Simulation summary

Calculations on an O atom (neighbours In at 2.20 Å (which has 4 O), In at 2.23 Å (6 O), In at 2.32 Å (5 O), In at 2.42 Å (5 O); 2.43 Å from the defect) at an O vacancy holding one H (charge +1; as H on metal; the missing O was bonded to 3 In; nearest metals In at 2.1 Å, In at 2.2 Å, In at 2.3 Å, In at 3.1 Å and In at 3.2 Å) in a-In2O3 with DFT (r2SCAN) (remark: not checked against measurements; a learned potential made the glass; without the cell's charged background, about 0.2 eV higher per unit of positive charge; with the core hole its sign may differ) yield an initial-state O 1s core-level binding energy shift relative to the O average in the defect-free film of -0.09 eV and an initial-state oxygen 1s core-electron binding energy minus that of the same atom without the defect of 0.54 eV.
With DFT (r2SCAN), we obtain for an O atom (bonded to 2 In and 1 Zn; 2.72 Å from the defect) at an O vacancy holding one H (charge -1; as H on metal; the missing O was bonded to 3 In and 1 Zn; nearest metals In at 2.0 Å, In at 2.0 Å, Zn at 2.3 Å, In at 2.7 Å and Zn at 3.2 Å) in amorphous In-Ga-Zn oxide (In:Ga:Zn = 4:2:3) (remark: not checked against measurements; a learned potential made the glass; it may ionize in a larger cell; metals trap two of the electrons, and in HSE06 such forms are almost never as stable as charge +1; without the cell's charged background, about 0.2 eV higher per unit of positive charge; with the core hole its sign may differ) an initial-state O 1s core-level binding energy shift relative to the O average in the defect-free film of -0.60 eV and an initial-state oxygen 1s core-electron binding energy minus that of the same atom without the defect of -0.05 eV.
Calculations on an O atom (bonded to 3 In and 1 Ga; 3.95 Å from the defect) at an O vacancy (charge +2; the missing O was bonded to 3 In; nearest metals In at 2.7 Å, In at 2.7 Å, Ga at 2.8 Å, In at 2.9 Å and In at 3.2 Å) in amorphous indium gallium oxide with an atomic In:Ga ratio of 1:1 with DFT (r2SCAN) (remark: not checked against measurements; a learned potential made the glass; without the cell's charged background, about 0.2 eV higher per unit of positive charge; with the core hole its sign may differ) yield an initial-state O 1s core-level binding energy shift relative to the O average in the defect-free film of -0.09 eV and an initial-state oxygen 1s core-electron binding energy minus that of the same atom without the defect of 0.17 eV.
Calculations on an O atom (bonded to 3 In and 1 Ga; 3.82 Å from the defect) at an O vacancy holding two H (charge +2; as one H on metal and a hydroxyl; the missing O was bonded to 1 In and 2 Ga; nearest metals Ga at 2.0 Å, Ga at 2.1 Å, In at 2.4 Å, In at 3.0 Å and Ga at 3.7 Å) in amorphous indium gallium oxide with an atomic In:Ga ratio of 2:1 with DFT (r2SCAN) (remark: not checked against measurements; a learned potential made the glass; without the cell's charged background, about 0.2 eV higher per unit of positive charge; with the core hole its sign may differ) yield an initial-state O 1s core-level binding energy shift relative to the O average in the defect-free film of 0.26 eV and an initial-state oxygen 1s core-electron binding energy minus that of the same atom without the defect of -0.05 eV.
Calculations on an O atom (neighbours Ga at 1.90 Å (which has 4 O), Ga at 1.97 Å (3 O), In at 2.12 Å (6 O); 2.34 Å from the defect) at an O vacancy with one H 2.9 Å away (charge -1; as H on metal; the missing O was bonded to 4 Ga; the metals nearest to the vacant site are Ga at 1.4 Å, Ga at 1.5 Å, Ga at 2.4 Å, Ga at 3.5 Å and Ga at 3.8 Å) in amorphous indium gallium oxide with an atomic In:Ga ratio of 1:5 with DFT (r2SCAN) (remark: not checked against measurements; a learned potential made the glass; metals trap two of the electrons, and in HSE06 such forms are almost never as stable as charge +1; without the cell's charged background, about 0.2 eV higher per unit of positive charge; with the core hole its sign may differ) yield an initial-state O 1s core-level binding energy shift relative to the O average in the defect-free film of -0.57 eV and an initial-state oxygen 1s core-electron binding energy minus that of the same atom without the defect of -0.84 eV.
Calculations on an O atom (bonded to 1 In and 2 Zn; 1.71 Å from the defect) at interstitial H (charge +1; as a hydroxyl; nearest metals Zn at 2.5 Å, In at 2.6 Å, In at 2.6 Å, Zn at 2.7 Å and In at 2.8 Å) in amorphous indium zinc oxide with an atomic In:Zn ratio of 2:1 with DFT (r2SCAN) (remark: not checked against measurements; a learned potential made the glass; without the cell's charged background, about 0.2 eV higher per unit of positive charge; with the core hole its sign may differ) yield an initial-state O 1s core-level binding energy shift relative to the O average in the defect-free film of 0.07 eV and an initial-state oxygen 1s core-electron binding energy minus that of the same atom without the defect of 0.34 eV.
Calculations on an O atom (bonded to 3 Ga; 3.06 Å from the defect) at an O vacancy (charge 0; the missing O was bonded to 2 Ga and 1 Zn; nearest metals Ga at 1.5 Å, Ga at 1.7 Å, Zn at 2.6 Å, Zn at 3.2 Å and Ga at 3.6 Å) in amorphous gallium zinc oxide with an atomic Ga:Zn ratio of 2:1 with DFT (r2SCAN) (remark: not checked against measurements; a learned potential made the glass; with the core hole its sign may differ) yield an initial-state O 1s core-level binding energy shift relative to the O average in the defect-free film of 0.21 eV and an initial-state oxygen 1s core-electron binding energy minus that of the same atom without the defect of -0.16 eV.
Calculations on an O atom (bonded to 1 In and 3 Zn; 3.41 Å from the defect) at an O vacancy (charge +2; the missing O was bonded to 2 In and 2 Zn; nearest metals Zn at 2.2 Å, In at 2.5 Å, In at 2.6 Å, Zn at 2.7 Å and Zn at 3.1 Å) in amorphous indium zinc oxide with an atomic In:Zn ratio of 1:2 with DFT (r2SCAN) (remark: not checked against measurements; a learned potential made the glass; without the cell's charged background, about 0.2 eV higher per unit of positive charge; with the core hole its sign may differ) yield an initial-state O 1s core-level binding energy shift relative to the O average in the defect-free film of 0.17 eV and an initial-state oxygen 1s core-electron binding energy minus that of the same atom without the defect of 0.24 eV.
With DFT (r2SCAN), we obtain for an O atom (bonded to 1 In and 2 Ga; 3.33 Å from the defect) at an O vacancy with one H 2.6 Å away (charge -1; as H on metal; the missing O was bonded to 1 Ga and 3 Zn; the metals nearest to the vacant site are Ga at 1.5 Å, Zn at 1.7 Å, Zn at 1.8 Å, Zn at 3.0 Å and Ga at 3.3 Å) in amorphous phase of In-Ga-Zn-O with 1:3:2 cation stoichiometry (remark: not checked against measurements; a learned potential made the glass; metals trap two of the electrons, and in HSE06 such forms are almost never as stable as charge +1; without the cell's charged background, about 0.2 eV higher per unit of positive charge; with the core hole its sign may differ) an initial-state O 1s core-level binding energy shift relative to the O average in the defect-free film of 0.15 eV and an initial-state oxygen 1s core-electron binding energy minus that of the same atom without the defect of -0.34 eV.
Calculations on an O atom (bonded to 3 In; 2.69 Å from the defect) at interstitial H (charge +1; as a hydroxyl; nearest metals In at 2.4 Å, In at 2.6 Å, In at 2.7 Å, In at 2.8 Å and In at 3.1 Å) in amorphous In-Ga-Zn oxide (In:Ga:Zn = 10:1:1) with DFT (r2SCAN) (remark: not checked against measurements; a learned potential made the glass; without the cell's charged background, about 0.2 eV higher per unit of positive charge; with the core hole its sign may differ) yield an initial-state O 1s core-level binding energy shift relative to the O average in the defect-free film of -0.21 eV and an initial-state oxygen 1s core-electron binding energy minus that of the same atom without the defect of 0.07 eV.
Calculations on interstitial H (charge +1) in amorphous phase of In-Ga-Zn-O with 1:3:6 cation stoichiometry with DFT (r2SCAN) (remark: not checked against measurements; a learned potential made the glass; without the cell's charged background, about 0.2 eV higher per unit of positive charge; with the core hole its sign may differ; some sites aren't minima in HSE06; some sites include a lasting rearrangement of the glass) yield a site-averaged initial-state chemical shift of the O 1s binding energy (mean for O up to 4 Å from the defect, OH groups excluded, relative to their own defect-free values, 31 defect sites) of 0.10 eV, a minimum over 31 defect sites of the mean initial-state O 1s core-level binding-energy shift of non-hydroxyl O atoms within 4 Å of the defect, relative to the same atoms without the defect of -0.13 eV and a ΔBE(O 1s) (initial state, with defect minus without for the same atoms, mean over non-OH O at r ≤ 4 Å from the defect, max over 31 sites) of 0.21 eV.
Calculations on an O atom (bonded to 4 Zn; 2.88 Å from the defect) at interstitial H (charge +1; as a hydroxyl; nearest metals Zn at 2.4 Å, Zn at 2.4 Å, Zn at 2.6 Å, In at 2.6 Å and In at 2.9 Å) in amorphous indium zinc oxide with an atomic In:Zn ratio of 1:3 with DFT (r2SCAN) (remark: not checked against measurements; a learned potential made the glass; without the cell's charged background, about 0.2 eV higher per unit of positive charge; with the core hole its sign may differ) yield an initial-state O 1s core-level binding energy shift relative to the O average in the defect-free film of -0.03 eV and an initial-state oxygen 1s core-electron binding energy minus that of the same atom without the defect of 0.14 eV.